Calculated properties

With HSE, we obtain for Nb on Zr's site next to interstitial O in monoclinic ZrO2 (space group P21/c) (charge 0, spin 1/2, about C1 symmetry, nucleus: O with 3 Zr at 2.04 to 2.18 Å, 2.56 Å from the atom with the most spin) (remark: this charge is never the stable one) a PAW-sphere p spin population of the atom of 0.025 electrons.
With HSE, we obtain for interstitial Pt in alpha-Al2O3 (space group R-3c) (charge -1, spin 1/2, about C1 symmetry, nucleus: O with 3 Al at 1.78 to 1.89 Å and 1 Pt at 2.24 Å, 2.24 Å from the atom with the most spin) (remark: this charge is never the stable one) a PAW-sphere p spin population of the atom of 0.085 electrons.
With HSE, we obtain for a Pt-for-Zn substitution in wurtzite zinc oxide (space group P63mc) (charge -1, spin 1/2, about Cs symmetry, nucleus: O with 4 Zn at 1.96 to 1.99 Å, 3.09 Å from the atom with the most spin) a PAW-sphere p spin population of the atom of 0.034 electrons.
Calculations on Ti on Al's site next to interstitial H in wurtzite AlN (space group P63mc) (charge +1, spin 1/2, about Cs symmetry, nucleus: N with 3 Al at 1.88 to 1.89 Å and 1 Ti at 2.07 Å, 2.07 Å from the atom with the most spin) with HSE (remark: this charge is never the stable one) yield a PAW-sphere p spin population of the atom of 0.004 electrons.